Simulation summary

MoZnAl2 in I-4m2 was studied in r2SCAN, where its formation energy from the elements equals -0.30 eV per atom.
Gd3Si5 in contact with CdSe (000-1) was studied in r2SCAN with HSE06 band edges (remark: this method failed a lab check: a barrier's change between two contacts on one III–V crystal; this method failed a lab check: a barrier's change between two nitrides or other such compounds on Si or Ge; 4f levels left out), where its n-SBH equals -0.695 eV and its p-SBH equals 2.11 eV.
a P-3m1 Ag2BaS2 (0001)/P-3m1 BaMg2P2 (0001) stack was studied in r2SCAN+rVV10 with HSE06 band edges, where its ΔEv (film relative to the substrate) equals -0.783 eV and its ΔEc (film relative to the substrate) equals -0.552 eV.
P-421m AgYTe2(100) on P63/mmc MoSe2(0001) was studied in r2SCAN+rVV10 with HSE06 band edges, where its ΔEv (film relative to the substrate) equals -0.544 eV and its ΔEc (film relative to the substrate) equals -0.508 eV.
Within HSE06 + SOC, the junction between Cd0.125Zn0.875Se and Mg0.25Zn0.75Se (substrate: Cd0.125Zn0.875Se(001)) is found to have a ΔEc (second layer relative to the first layer) of 0.178 eV, a ΔEv (first layer relative to the second layer) of 0.222 eV, a calculated energy gap of the first layer of 2.14 eV and a calculated energy gap of the second layer of 2.54 eV.
a Pm-3m LaAlO3 (110)/P21/m Bi2In4S9 (001) stack, lattice match 2 was studied in r2SCAN+rVV10 with HSE06 band edges, where its ΔEv (film relative to the substrate) equals -1.95 eV and its ΔEc (film relative to the substrate) equals 0.618 eV.
Within r2SCAN+rVV10 with HSE06 band edges, a Pnma SrZrO3 (001)/Pn-3m Cu2O (110) stack is found to have a ΔEv (film relative to the substrate) of -2.40 eV and a ΔEc (film relative to the substrate) of 0.956 eV.
CoAl(110) on LiCl(110) (rock salt structure) was studied in r2SCAN+rVV10 with HSE06 band edges, where its n-SBH equals 3.60 eV.
Within r2SCAN, an IrPd gate electrode on a-SiO2 (remark: a learned potential made the glass) is found to have an EWF of 4.57 eV, a separated-electrode WF of 4.69 eV and a work of separation with slabs frozen at the interface geometry of 0.409 J/m^2.
Within r2SCAN, HfZrC in C2/m is found to have a r2SCAN-calculated adhesion work of the interface with (0001) sapphire of 1.10 J/m^2.
Within r2SCAN, a Ga3Ba gate electrode on a-HfO2 (remark: a learned potential made the glass) is found to have a separated-electrode WF of 2.31 eV and a work of separation with slabs frozen at the interface geometry of 1.63 J/m^2.
I4/mmm TiH2 (101) grown on Fddd TiSi2 (010), lattice match 2 was studied in r2SCAN+rVV10, where its work of separation equals 2.29 J/m^2, its shortest distance across the interface equals 1.93 Å and its contact potential difference (CPD) equals -0.350 eV.